Task: estimate the ωB97X-D3(BJ) result for the transition state of the gas-phase protolysis ScCp3 + N2H4 → Sc(NH2NH)Cp2 + CpH (singlet path, step 1 of 2).
Answer: Sc–C distance (bond broken in the reaction) 3.86 Å, Mayer bond order of the reaction's scissile Sc–C bond 0.12, H–N distance (bond broken in the reaction) 1.04 Å, Mayer bond order of the reaction's scissile H–N bond 0.86, Sc-N internuclear distance for the bond formed in going from reactants to products 2.13 Å and Mayer bond order of the Sc–N bond formed in the reaction 0.96

Task: estimate the ωB97X-D3(BJ) result for gaseous ScPhCl2 (name: dichloro(phenyl)scandium).
Answer: distance from central Sc to ligand C 2.094 Å, distance from central Sc to ligand Cl 2.294 Å, angle subtended at Sc by C and Cl 118 deg and chlorine–scandium–chlorine angle 124 deg